{"compound": "the gas-phase ligand exchange Sc(Me-amd)Cp2 + AlH3 → ScH(Me-amd)Cp + AlH2Cp", "system": "Me-amd: N,N'-dimethylacetamidinate", "method": "ωB97X-D3(BJ)", "Sc-C distance (reacting bond in the first reactant) [Å]": 2.47, "Sc-C Mayer bond order (reacting bond in the first reactant)": 1.74, "Hirshfeld charge on the Sc in the first reactant [e]": 0.42, "Al-H distance (reacting bond in the second reactant) [Å]": 1.59, "Al-H Mayer bond order (reacting bond in the second reactant)": 0.95, "Hirshfeld charge on the Al in the second reactant [e]": 0.49}